First-principles data

With N12, we obtain for Au2 Pd1 Sn4 in R-3m, no. 166 a ΔHf of -0.24 eV atom⁻¹.